When BAl4As5 in I-4 is calculated with HSE06, the calculated minimum direct band gap is 2.450 eV.
We ran HSE06 on Ba2Sr2AsSbCl2 in P2/m and found that its calculated minimum direct band gap is 1.548 eV.
When HgHCl in P1 is calculated with r2SCAN50, the calculated minimum direct band gap is 5.556 eV.
We ran HSE06 on MgAgGaTe3 in Cm and found that its calculated minimum direct band gap is 1.058 eV.